DFT results

## In3Al4P4As3 in R3m, P = 3 GPa
DFT-HSE06 results
theoretical band gap: 1.4 eV

## SnAs3 in Pmm2
BEEF-vdW results
theoretical band gap: 0.0 eV